Computed values

orthorhombic Mo2 Si4 Ta3 Zr3 in Amm2, under +3.6% shear between [100] and [001]
functional: GGA-PBE
calculated energy gap: 0.00 eV

monoclinic In1 Li4 O6 V1 in Cm, biaxially strained by -0.5% in the (001) plane
functional: LAK
calculated energy gap: 2.86 eV

CTi3O8 in R3m
functional: HSEsol
calculated energy gap: 4.39 eV

tetragonal C1 Cr1 Nb1 in P4/nmm
functional: GGA-PBEsol
calculated energy gap: 0.00 eV

SiGe in P3m1
functional: LDA
calculated energy gap: 0.27 eV
expt.: Si0.5Ge0.5 (alloy, amorphous): optical gap 1.43 eV (film, hydrogenated a-Si,Ge:H, about 50 at.% Ge, magnetron sputtered, Tauc plot)

monoclinic C5 W3 Zr3 in Cm
functional: vdW-DF2
calculated energy gap: 0.00 eV

cubic SrTiO3 in Pm-3m
functional: HSE
calculated energy gap: 3.35 eV
expt.: band gap 3.3 eV (perovskite)

Pt2ZnAg in P4/mmm, -3% biaxial strain in the (001) plane, other dimensions held
functional: rSCAN
calculated energy gap: 0.00 eV

trigonal As1 Br1 Cd2 in P3m1, biaxially strained by -0.5% in the (0001) plane
functional: HSE
calculated energy gap: 0.00 eV

TaNbS2Se2, sheet, +2% uniaxial strain along a shortest lattice vector
functional: GGA-PBE
calculated energy gap: 0.00 eV

monoclinic Nb1 O5 Ta1 in Pm, uniaxial [100] strain of -1.5%
functional: GGA-PBE
calculated energy gap: 1.76 eV

tetragonal O6 Pb1 Sr1 Zr2 in I-42m
functional: HSEsol
calculated energy gap: 4.47 eV

rhombohedral Bi1 Li6 Sb1 in R-3m, biaxially strained by +1% in the (0001) plane
functional: GW (G₀W₀@PBE)
calculated energy gap: 1.03 eV

Ge2Sb2Se2Te3 in Cm
functional: vdW-DF
calculated energy gap: 0.00 eV

orthorhombic O3 Pb1 Zr1 in Amm2, biaxially strained by -3% in the (100) plane
functional: HSE06@PBE
calculated energy gap: 3.65 eV

wurtzite BN
functional: HSE
calculated energy gap: 6.54 eV
expt.: BN (hexagonal, P63/mmc): band gap 6.4 eV (approximate)

hexagonal Ag1 Bi2 In1 in P-6m2, constrained to the AgInSn2 lattice
functional: r²SCAN
calculated energy gap: 0.00 eV

orthorhombic Ag5 Cu1 Sn2 in Pmm2, under +4.5% shear between [010] and [100]
functional: PBE+D3
calculated energy gap: 0.00 eV

rhombohedral Au1 O2 V1 in R-3m
functional: HSE
calculated energy gap: 0.00 eV

trigonal Al2 S1 Se2 in P3m1, at 3 GPa
functional: B3PW91
calculated energy gap: 1.31 eV

monoclinic Cd3 Se1 Te5 Zn3 in Cm
functional: PBE0@PBE
calculated energy gap: 1.83 eV

Ta3AlC2 MAX phase, biaxially strained by -1% in the (0001) plane
functional: GGA-PBE
calculated energy gap: 0.00 eV

InVO4 in Cmmm
functional: HSE
calculated energy gap: 1.96 eV

monoclinic Al1 Ga5 P6 in Cm, +4.5% biaxial strain in (001), no Poisson relaxation
functional: HSE06@PBE
calculated energy gap: 1.83 eV